Calculated properties

Task: estimate the DFT-PBEsol result for the C11b WSi2(110) / 4 atomic planes of rock-salt TiN(001) / C11b WSi2(110) junction (listed from the bottom up, matched at 6:12:6 surface cells, strained by up to 2.3%, each crystal's close-packed rows turned from the last one's by 3° then 3°) (remark: the same calculation in r2SCAN missed its lab check; an idealized interface).
Answer: work of adhesion between TiN and upper WSi2 1.54 J m-2

Task: estimate the DFT-PBEsol result for the fcc Ir(111)/hcp Ti(0001)/fcc Ir(111) junction with 7 atomic layers of Ti (listed from the bottom up, matched at 16:13:16 surface cells, strained by up to 1.8%, each crystal's close-packed rows turned from the last one's by 14° then 14°, the two leads twinned) (remark: the same calculation in r2SCAN missed its lab check; an idealized interface).
Answer: interfacial adhesion energy between the Ti and the upper Ir 5.83 J m-2

Task: estimate the RPBE result for the hcp Ru(0001) / D022 Al3Ta(112) junction (listed from the bottom up, matched at 13:3 surface cells, strained by up to 2%, each crystal's close-packed rows turned from the last one's by 21°) (remark: the same calculation in r2SCAN missed its lab check; an idealized interface).
Answer: W_adh, Al3Ta on Ru 3.52 J m-2

Task: estimate the DFT-PBEsol result for the fcc/C40 interface with Cu(111) ∥ TaSi2(0001) (listed from the bottom up, matched at 13:4 surface cells, strained by up to 2.4%, each crystal's close-packed rows turned from the last one's by 14°) (remark: the same calculation in r2SCAN missed its lab check; an idealized interface).
Answer: W_adh, TaSi2 on Cu 3.08 J m-2

Q: What does DFT-PBEsol give for the ZrN(001)/Ir(111) (rock-salt/fcc) heterostructure (listed from the bottom up, matched at 3:5 surface cells, strained by up to 1.3%, each crystal's close-packed rows turned from the last one's by 14°) (remark: the same calculation in r2SCAN missed its lab check; an idealized interface)?
A: The work of adhesion (WoA) at the bottom ZrN/top Ir interface is 2.77 J m-2.

Task: estimate the DFT-r2SCAN result for the Ti-terminated rock-salt TiN(111) / fcc Rh(111) junction (listed from the bottom up, matched at 7:9 surface cells, strained by up to 0.9%, each crystal's close-packed rows turned from the last one's by 19°) (remark: this method missed its lab check; an idealized interface).
Answer: work of adhesion (WoA) at the bottom TiN/top Rh interface 5.55 J m-2

Task: estimate the RPBE result for the W/Ta(7 ML)/W heterostructure with all layers bcc (110) (listed from the bottom up, strained by up to 2.7%, close-packed rows parallel) (remark: the same calculation in r2SCAN missed its lab check; an idealized interface).
Answer: interfacial adhesion energy between the Ta and the upper W 5.67 J m-2

Task: estimate the RPBE result for the interface of fcc Cu(111) with overlying FeB-type TiSi(010) (listed from the bottom up, matched at 12:2 surface cells, strained by up to 0.7%, close-packed rows parallel) (remark: the same calculation in r2SCAN missed its lab check; an idealized interface).
Answer: W_adh, TiSi on Cu 2.01 J m-2

Q: What does RPBE give for the fcc Ir(111) / fcc Al(111) interface (listed from the bottom up, strained by up to 1.9%, close-packed rows parallel) (remark: the same calculation in r2SCAN missed its lab check; an idealized interface)?
A: The Ir/Al work of adhesion, Ir lower and Al upper is 4.35 J m-2.

Q: What does RPBE give for the hcp Ru(0001) / B20 PdAl(001) junction (listed from the bottom up, matched at 15:4 surface cells, strained by up to 1%, each crystal's close-packed rows turned from the last one's by 7°) (remark: the same calculation in r2SCAN missed its lab check; an idealized interface)?
A: The W_adh, PdAl on Ru is 2.40 J m-2.

Task: estimate the DFT-PBEsol result for the CsCl-type IrAl(110) / 4 atomic planes of bcc Ta(110) / CsCl-type IrAl(110) junction (listed from the bottom up, matched at 4:6:4 surface cells, strained by up to 3.1%, each crystal's close-packed rows turned from the last one's by 16° then 16°) (remark: the same calculation in r2SCAN missed its lab check; an idealized interface).
Answer: work of adhesion per unit area between tantalum and the upper IrAl crystal 4.34 J m-2

Q: What does r2SCAN+rVV10 give for the coincidence interface of NiAl(110) with Al-terminated α-Al2O3(0001) (matched at 8:5 surface cells, rotated by 0°, Al2O3 strained by -1.8% and -3.7%) (remark: the same calculation in r2SCAN missed its lab check; an idealized interface; the partner is strained, as a thick film wouldn't be; a lower structure may exist; the conductor's atoms have changed the termination)?
A: The thermodynamic work of adhesion is 2.37 J m-2.

Q: What does DFT-PBEsol give for the hcp Ru(0001) / 4 atomic planes of hcp Ti(0001) / fcc Rh(111) junction (listed from the bottom up, matched at 16:13:16 surface cells, strained by up to 1.2%, each crystal's close-packed rows turned from the last one's by 14° then 14°) (remark: the same calculation in r2SCAN missed its lab check; an idealized interface)?
A: The work of adhesion (between the lower Ru and the Ti) is 5.29 J/m² and the interfacial adhesion energy between the Ti and the upper Rh is 5.71 J m-2.

Task: estimate the r2SCAN+rVV10 result for the coincidence interface of NiAl(110) with two sheets of graphene (matched at 9:20 surface cells, rotated by 30°, graphene strained by 0.8% and -1.2%) (remark: the same calculation in r2SCAN missed its lab check; an idealized interface).
Answer: thermodynamic work of adhesion 0.39 J m-2

Task: estimate the RPBE result for the MnP-type NiSi(010) / 4 atomic planes of hcp Ru(0001) / MnP-type NiSi(010) junction (listed from the bottom up, matched at 3:13:3 surface cells, strained by up to 2.8%, each crystal's close-packed rows turned from the last one's by 3° then 3°) (remark: the same calculation in r2SCAN missed its lab check; an idealized interface; a lower structure may exist).
Answer: work of adhesion per unit area between ruthenium and the upper NiSi crystal 3.48 J m-2

Q: What does RPBE give for the Mo(110)/RhAl(110) interface (bcc Mo, CsCl-type RhAl) (listed from the bottom up, matched at 4:2 surface cells, strained by up to 2.9%, close-packed rows parallel) (remark: the same calculation in r2SCAN missed its lab check; an idealized interface)?
A: The W_adh, RhAl on Mo is 3.81 J m-2.

Q: What does DFT-r2SCAN give for the rock-salt TiC(001) / bcc W(110) junction (listed from the bottom up, matched at 5:7 surface cells, strained by up to 1.8%, each crystal's close-packed rows turned from the last one's by 9°) (remark: this method missed its lab check; an idealized interface)?
A: The work of adhesion (WoA) at the bottom TiC/top W interface is 3.70 J m-2.

Q: What does vdW-DF-cx give for the CsCl-type RhAl(110) / one sheet of graphene / CsCl-type RhAl(110) junction (listed from the bottom up, matched at 5:12:5 surface cells, strained by up to 0.6%, each crystal's close-packed rows turned from the last one's by 5° then 5°, taking the sheet's zigzag rows) (remark: the same calculation in r2SCAN missed its lab check; an idealized interface)?
A: The work of adhesion (between the graphene and the upper RhAl) is 0.43 J/m².

Task: estimate the DFT-r2SCAN result for the fcc Rh(111) / δ-Ni2Si(010) junction (listed from the bottom up, matched at 11:2 surface cells, strained by up to 1.7%, each crystal's close-packed rows turned from the last one's by 1°) (remark: this method missed its lab check; an idealized interface; it has moments that may be an artifact).
Answer: W_adh, Ni2Si on Rh 4.16 J m-2

Q: What does DFT-r2SCAN give for the bcc Mo(110) / 4 atomic planes of hcp Ti(0001) / fcc Cu(111) junction (listed from the bottom up, matched at 10:9:12 surface cells, strained by up to 1.9%, each crystal's close-packed rows turned from the last one's by 0° then 29°) (remark: this method missed its lab check; an idealized interface)?
A: The work of adhesion (between the lower Mo and the Ti) is 4.76 J/m² and the interfacial adhesion energy between the Ti and the upper Cu is 3.32 J m-2.

Q: What does DFT-r2SCAN give for the fcc/B20 interface with Cu(111) ∥ PdAl(001) (listed from the bottom up, matched at 17:4 surface cells, strained by up to 1.7%, each crystal's close-packed rows turned from the last one's by 5°) (remark: this method missed its lab check; an idealized interface)?
A: The W_adh, PdAl on Cu is 2.30 J m-2.

Task: estimate the r2SCAN+rVV10 result for the coincidence interface of Cu(111) with C-terminated 3C-SiC(-1-1-1) (matched at 13:9 surface cells, rotated by 13.9°, SiC strained by -1.4% and -1.4%) (remark: the same calculation in r2SCAN missed its lab check; an idealized interface).
Answer: thermodynamic work of adhesion 3.66 J m-2

Task: estimate the RPBE result for the coincidence interface of Rh(111) with β-Si3N4(0001) (matched at 25:3 surface cells, rotated by 30°, Si3N4 strained by 2% and 2%) (remark: the same calculation in r2SCAN missed its lab check; an idealized interface).
Answer: thermodynamic work of adhesion 1.79 J m-2

Q: What does DFT-r2SCAN give for the fcc Cu(111) / B20 PtAl(001) junction (listed from the bottom up, matched at 17:4 surface cells, strained by up to 1.9%, each crystal's close-packed rows turned from the last one's by 6°) (remark: this method missed its lab check; an idealized interface)?
A: The W_adh, PtAl on Cu is 2.32 J m-2.